Computed values

HSE06+SOC gives the Ga0.3125Al0.6875P/GaP heterojunction, coherently strained to (110)-oriented GaP a CBO (second layer − the first layer) of 0.419 eV, a VBO (first layer − the second layer) of -0.395 eV, a computed energy gap of the first layer of 2.195 eV and a computed energy gap of the second layer of 2.218 eV.

HSE06+SOC predicts that the Ga0.5625Al0.4375As/Ga0.875Al0.125As heterojunction, coherently strained to (001)-oriented GaAs has a CBO (second layer − the first layer) of -0.298 eV, a VBO (first layer − the second layer) of -0.179 eV, a computed energy gap of the first layer of 1.916 eV and a computed energy gap of the second layer of 1.439 eV.

HSE06+SOC predicts that the Hg0.25Cd0.75S0.625Te0.375/Hg0.375Zn0.1875Mg0.4375S heterojunction, coherently strained to (001)-oriented InP has a CBO (second layer − the first layer) of 0.353 eV, a VBO (first layer − the second layer) of 1.072 eV, a computed energy gap of the first layer of 0.660 eV and a computed energy gap of the second layer of 2.085 eV.

a dielectric-dependent hybrid+SOC predicts that the β-Al1.25In0.25Ga0.5O3/β-In0.5Al1.5O3 heterojunction, coherently strained to (−201)-oriented β-Ga2O3 has a CBO (second layer − the first layer) of 0.251 eV, a computed energy gap of the first layer of 5.958 eV and a computed energy gap of the second layer of 6.107 eV.

HSE06+SOC gives the Zn0.375Cd0.625S0.4375Te0.5625/Hg0.625Cd0.375S0.6875Te0.3125 heterojunction, coherently strained to (001)-oriented ZnTe a CBO (second layer − the first layer) of -1.033 eV, a VBO (first layer − the second layer) of -0.014 eV, a computed energy gap of the first layer of 1.453 eV and a computed energy gap of the second layer of 0.406 eV.

a dielectric-dependent hybrid+SOC predicts that the β-Ga2O3/β-Ga1.75In0.25O3 heterojunction, coherently strained to (010)-oriented β-Al0.5Ga1.5O3 has a CBO (second layer − the first layer) of -0.259 eV, a computed energy gap of the first layer of 5.159 eV and a computed energy gap of the second layer of 4.894 eV.

HSE06+SOC gives the Al0.9375Ga0.0625As0.1875P0.8125/Ga0.4375Al0.5625P heterojunction, coherently strained to (001)-oriented GaP a CBO (second layer − the first layer) of 0.232 eV, a VBO (first layer − the second layer) of -0.048 eV, a computed energy gap of the first layer of 2.027 eV and a computed energy gap of the second layer of 2.211 eV.

HSE06+SOC gives the ZnO/Zn0.625Mg0.375O heterojunction, coherently strained to (0001)-oriented ZnO a CBO (second layer − the first layer) of 0.509 eV, a computed energy gap of the first layer of 2.472 eV and a computed energy gap of the second layer of 3.341 eV.

HSE06+SOC gives the Ga0.125In0.875P/InP heterojunction, coherently strained to (110)-oriented InP a CBO (second layer − the first layer) of 0.033 eV, a VBO (first layer − the second layer) of 0.038 eV, a computed energy gap of the first layer of 1.314 eV and a computed energy gap of the second layer of 1.384 eV.

HSE06+SOC predicts that the Mg0.3125Hg0.6875Te/Cd0.8125Hg0.1875Te heterojunction, coherently strained to (001)-oriented CdTe has a CBO (second layer − the first layer) of 0.328 eV, a VBO (first layer − the second layer) of 0.067 eV, a computed energy gap of the first layer of 0.524 eV and a computed energy gap of the second layer of 0.919 eV.

HSE06+SOC predicts that the In0.4375Al0.5625As0.875P0.125/MgS0.5625Se0.125Te0.3125 heterojunction, coherently strained to (110)-oriented InP (remark: this method failed a lab check: barrier for electrons) has a CBO (second layer − the first layer) of 0.376 eV.

HSE06+SOC gives In0.1875Ga0.8125As/GaAs0.8125Sb0.1875 on GaAs(001) a CBO (second layer − the first layer) of 0.181 eV, a VBO (first layer − the second layer) of -0.227 eV, a computed energy gap of the first layer of 1.035 eV and a computed energy gap of the second layer of 0.989 eV.

HSE06+SOC gives the In0.5Ga0.5As0.625Sb0.375/AlSb0.8125As0.1875 heterojunction, coherently strained to (001)-oriented AlSb0.8125As0.1875 a CBO (second layer − the first layer) of 0.991 eV, a VBO (first layer − the second layer) of 0.218 eV, a computed energy gap of the first layer of 0.283 eV and a computed energy gap of the second layer of 1.492 eV.

HSE06+SOC predicts that the Si/Ge0.90625Si0.09375 heterojunction, coherently strained to (001)-oriented Si has a CBO (second layer − the first layer) of 0.343 eV, a VBO (first layer − the second layer) of -0.953 eV, a computed energy gap of the first layer of 1.123 eV and a computed energy gap of the second layer of 0.513 eV.

HSE06+SOC predicts that Mg0.0625Zn0.9375O/Mg0.25Cd0.125Zn0.625O on ZnO(0001) has a CBO (second layer − the first layer) of -0.084 eV, a computed energy gap of the first layer of 2.606 eV and a computed energy gap of the second layer of 2.680 eV.

HSE06+SOC predicts that Al0.375Ga0.625N/GaN on GaN(10−10) has a CBO (second layer − the first layer) of -0.364 eV, a computed energy gap of the first layer of 3.818 eV and a computed energy gap of the second layer of 3.222 eV.

a dielectric-dependent hybrid+SOC predicts that the SrZrO3/PbZrO3 heterojunction, coherently strained to (001)-oriented BiSc0.25In0.75O3 (remark: this method failed a lab check: barrier for electrons) has a CBO (second layer − the first layer) of -1.094 eV.

HSE06+SOC predicts that the AlSb0.9375As0.0625/InAs heterojunction, coherently strained to (110)-oriented InAs has a CBO (second layer − the first layer) of -1.345 eV, a VBO (first layer − the second layer) of 0.218 eV, a computed energy gap of the first layer of 1.426 eV and a computed energy gap of the second layer of 0.300 eV.

HSE06+SOC gives the Ge/Zn0.5Cd0.25Mg0.25S0.6875Se0.3125 heterojunction, coherently strained to (110)-oriented Ge (remark: this method failed a lab check: barrier for electrons) a CBO (second layer − the first layer) of -0.010 eV.

HSE06+SOC predicts that the Ge0.5625Si0.4375/Sn0.03125Ge0.96875 heterojunction, coherently strained to (001)-oriented Si0.25Ge0.75 has a CBO (second layer − the first layer) of 0.184 eV, a VBO (first layer − the second layer) of -0.447 eV, a computed energy gap of the first layer of 0.855 eV and a computed energy gap of the second layer of 0.591 eV.

HSE06+SOC predicts that the GaAs/GaP0.125As0.875 heterojunction, coherently strained to (110)-oriented GaAs has a CBO (second layer − the first layer) of 0.047 eV, a VBO (first layer − the second layer) of 0.035 eV, a computed energy gap of the first layer of 1.304 eV and a computed energy gap of the second layer of 1.387 eV.

a dielectric-dependent hybrid+SOC gives the SrHfO3/SrZrO3 heterojunction, coherently strained to (001)-oriented SrZrO3 (remark: this method failed a lab check: barrier for electrons) a CBO (second layer − the first layer) of -0.522 eV.

a dielectric-dependent hybrid+SOC predicts that the YInO3/Sr0.5Ba0.5TiO3 heterojunction, coherently strained to (001)-oriented Sr0.5Ba0.5TiO3 (remark: this method failed a lab check: barrier for electrons) has a CBO (second layer − the first layer) of -1.371 eV.

HSE06+SOC predicts that the In0.0625Ga0.9375As0.0625P0.5Sb0.4375/Ge heterojunction, coherently strained to (110)-oriented Ge (remark: this method failed a lab check: barrier for electrons) has a CBO (second layer − the first layer) of -0.133 eV.

HSE06+SOC predicts that the In0.0625Al0.5Ga0.4375Sb/Hg0.3125Cd0.6875S0.3125Se0.6875 heterojunction, coherently strained to (110)-oriented InAs (remark: this method failed a lab check: barrier for electrons) has a CBO (second layer − the first layer) of -1.240 eV.

HSE06+SOC predicts that In0.75Al0.25As0.625Sb0.375/In0.125Al0.875Sb on InAs(001) has a CBO (second layer − the first layer) of 0.873 eV, a VBO (first layer − the second layer) of -0.073 eV, a computed energy gap of the first layer of 0.515 eV and a computed energy gap of the second layer of 1.315 eV.

HSE06+SOC predicts that the Ge0.5625Si0.4375/Si heterojunction, coherently strained to (001)-oriented Si has a CBO (second layer − the first layer) of -0.196 eV, a VBO (first layer − the second layer) of 0.586 eV, a computed energy gap of the first layer of 0.733 eV and a computed energy gap of the second layer of 1.123 eV.

HSE06+SOC predicts that the Al0.4375In0.5625As/InP0.8125As0.1875 heterojunction, coherently strained to (001)-oriented InP has a CBO (second layer − the first layer) of -0.237 eV, a VBO (first layer − the second layer) of 0.110 eV, a computed energy gap of the first layer of 1.293 eV and a computed energy gap of the second layer of 1.166 eV.

HSE06+SOC predicts that the In0.3125Al0.6875As0.875P0.125/Mg0.8125Zn0.1875Se heterojunction, coherently strained to (110)-oriented MgS0.5Se0.5 (remark: this method failed a lab check: barrier for electrons) has a CBO (second layer − the first layer) of -0.097 eV.

HSE06+SOC gives the MgS0.4375Se0.375Te0.1875/Hg0.3125Zn0.6875S0.5Se0.125Te0.375 heterojunction, coherently strained to (001)-oriented InP a CBO (second layer − the first layer) of -1.066 eV, a VBO (first layer − the second layer) of -0.862 eV, a computed energy gap of the first layer of 3.122 eV and a computed energy gap of the second layer of 1.194 eV.

HSE06+SOC gives the Mg0.125Cd0.875Te/CdTe heterojunction, coherently strained to (001)-oriented CdTe a CBO (second layer − the first layer) of -0.107 eV, a VBO (first layer − the second layer) of -0.077 eV, a computed energy gap of the first layer of 1.450 eV and a computed energy gap of the second layer of 1.266 eV.

HSE06+SOC gives the In0.375Ga0.625As0.8125Sb0.1875/In0.0625Al0.9375As0.875Sb0.125 heterojunction, coherently strained to (001)-oriented InP a CBO (second layer − the first layer) of 0.622 eV, a VBO (first layer − the second layer) of 0.439 eV, a computed energy gap of the first layer of 0.505 eV and a computed energy gap of the second layer of 1.566 eV.